compound & symmetry & system & measured & theory & theoretical band gap [eV] \\
\hline
Ba$_3$P$_{14}$ & P-1, #2 & start: r²SCAN & - & GW (G0W0@r2SCAN) & 2.93 \\
LiF (lithium fluoride) & - & - & band gap 14.0 eV (rock-salt, approximate) & HSE & 11.67 \\
LiMg$_2$AlTe$_4$ & Pmn2$_1$, #31 & - & - & HSEsol & 3.18 \\
Na2SiO2Te & P21 & - & - & r²SCAN & 2.66 \\
CsTl$_2$GaF$_6$ & P2$_1$/c, #14 & - & - & HSE & 5.75 \\
NaLaMg$_7$As$_6$ & R3, #146 & - & - & r²SCAN & 1.68 \\
TlLuO2 & R-3m & - & - & HSE & 1.93 \\
BeP$_2$O$_5$F$_2$ & C2/c, #15 & - & - & HSE & 8.29 \\
RbNa$_3$O$_2$ & P4/nmm, #129 & - & - & r²SCAN & 2.50 \\
PdO(OH) & P2$_1$, #4 & - & - & HSE & 1.07 \\
RbCdAs & Cmcm & - & - & HSEsol & 0.29 \\
Li$_2$Mn$_2$OTe$_2$ & I4/mmm, #139 & - & - & r²SCAN & 1.20 \\